an orthorhombic Pd$_{2}$Cu$_{3}$Ga$_{8}$(010) slab (Cmmm) (18.4 Å thick) was studied in r2SCAN+SOC (remark: doubtful), where its mean density of states in a window of roughly ±0.2 eV centred on E$_{F}$ equals 0.272 states/eV per atom. Within r²SCAN, a tetragonal Mg$_{4}$FeRh$_{5}$(101) slab (P4/mmm) (9.0 Å thick) is found to have a mean NN distance of 2.587 Å, a film thickness (nucleus to nucleus) of 8.346 Å and a minimum atomic pair distance r$_{min}$ of 2.429 Å.